compound	space group	system	method	remark	result	expt.
TiO$_2$-II	-	+2% biaxial strain in (100), no Poisson relaxation	LDA	-	hole mass (harmonic mean over directions) 1.047 m_e; energy relative to the unstrained cell 11.86 meV/atom; mean in-plane stress, positive in tension 9.759 GPa	unstrained TiO2 (anatase, I41/amd): hole mass = 0.8 m_e
Ba$_4$KSb$_3$O	I4/mcm	+1% [001] uniaxial strain	MACE-MPA-0 (machine-learned potential)	-	volume 37 Å³ per atom	-
Ir$_2$GeSi	Pmn2$_1$	-	PET-OMat-S (machine-learned potential)	-	bulk modulus 190 GPa	-
PdLi	P$\bar{6}$m2	-1.5% equibiaxial strain in (10$\bar{1}$0)	PBE	-	density of states within about 0.2 eV of the Fermi level 0.310 states/eV per atom; mean Fermi velocity 7.515 10⁵ m/s; energy relative to the unstrained cell 3.034 meV/atom; mean in-plane stress, positive in tension -2.221 GPa	-
PbLa2ZrO6	I-42m	-	PBE	doubtful	hole mass (harmonic mean over directions) 0.900 m_e	-
Ta$_2$FeBiO$_8$	Cm	+1% [010] uniaxial strain	PBEsol	-	net moment 0.4 μB per atom	-
Mg$_2$BaP$_2$	P$\bar{3}$m1	-	WC	-	mean electron mass 0.38 electron masses	-
PbMg$_3$S$_4$	Pm$\bar{3}$m	with the lattice vectors of Mg$_3$CdS$_4$	PET-OMat-S (machine-learned potential)	-	lowest optical phonon at the zone centre (negative if imaginary) 59.51 cm⁻¹	-
BiSbSe$_3$	-	2D sheet, biaxial strain ε$_∥$ = +4.8%	PBE0@PBE	-	ionization potential 6.3 eV	-
sinoite (Si$_2$N$_2$O)	-	+2% [001] uniaxial strain	HSE06@PBE	-	theoretical band gap 6.4 eV	-
Ta$_2$Cl	C2/m	-	r²SCAN+SOC	-	density of states within about 0.2 eV of the Fermi level 0.684 states/eV per atom; mean Fermi velocity 3.850 10⁵ m/s	-
ZnCdSSe	P3m1	-	PET-OMat-S (machine-learned potential)	-	lowest optical phonon at the zone centre (negative if imaginary) 47.98 cm⁻¹	-
Sn$_2$NiCu$_5$	Pmm2	+2.4% [001] uniaxial strain	LDA	doubtful	energy relative to the unstrained cell 1.792 meV/atom	-
CoF2	P42/mnm	-	PBE	-	density 4.458 g/cm³; mean distance to the nearest neighbour 2.033 Å; lattice constant a 4.738 Å; lattice constant c 3.217 Å; mean distance from the Co site to its 6 nearest neighbours 2.064 Å	density = 4.43 g/cm³, a = 4.7, c = 3.18 Å (rutile)
GaBNAs	P$\bar{6}$m2	with the lattice vectors of GaBNP	PBEsol	-	theoretical smallest direct gap 0.804 eV	-
TaSi	Cmmm	-	PBEsol	-	density of states within about 0.2 eV of the Fermi level 0.407 states/eV per atom; mean Fermi velocity 8.332 10⁵ m/s	-